Formula	Space group	System	Theory	Result
intermetallic Zr$_2$Pd$_4$ZnAl	P$\bar{3}$m1, trigonal	-	r2SCAN	theoretical E$_g$ 0.0 eV
KZnHgGaSe4	I-4	-	BLYP+SOC	theoretical E$_g$ 0.2 eV
Pb$_5$S$_4$Te	R$\bar{3}$m, rhombohedral	biaxially strained by +1% in the (11$\bar{2}$0) plane	HSE06	ε$_⊥$ (normal to the (11$\bar{2}$0) plane) -0.726 %
K$_2$NaSbS$_2$Se$_2$	Fmm2, orthorhombic	-	MN15-L	theoretical E$_g$ 2.4 eV
BrIOSr₂	C2/m	-	r²SCAN+D4	min. optical phonon freq. at Γ (imag. as negative) 35.75 cm-1; mean electronic dielectric constant ε$_∞$ 3.109; static refractive index n(0) averaged over directions 1.763
Y$_4$CSeS$_2$	P2/m, monoclinic	-	r2SCAN	total EPC strength λ 0.352; electron mean free path at 300 K 7.372 nm
Al7As5Sb2	I-4m2	-	PBEsol	elastic stiffness constant C$_{13}$ 49.69 GPa; elastic stiffness constant C$_{33}$ 96.97 GPa; elastic stiffness constant C$_{44}$ 45.51 GPa; Poisson's ratio (Voigt–Reuss–Hill average) 0.271; empirical Vickers hardness estimate 5.393 GPa; polycrystalline P-wave velocity 5.396 km/s
Hg$_2$SeTe	R3m, rhombohedral	+4.5% biaxial (11$\bar{2}$0) strain at constant perpendicular cell length	PBEsol	strain energy E$_s$ 36.90 meV per atom; mean in-plane stress σ$_∥$ (positive = tensile) 3.749 GPa